Computed values

## Al$_{4}$AsP$_{2}$Sb (Amm2, no. 38)
PBE results
volume per atom: 24 A^3/atom

## rutile HfO$_{2}$ (001), 8.0 Å film
HSE03 results
ionization energy: 6.1 eV

## PbPSe$_{3}$ (P2$_{1}$/c, no. 14), S$_\text{Se}$ center (site 1 of 3), 1 in 24
PBEsol results
ΔE$_{sub}$: -0.2 eV

## Li2ZnSi3 (Cm), neutral Li vacancy (10-fold site), 24-atom cell, from the pure elements
PBE results
E$_{form}$: 0.8 eV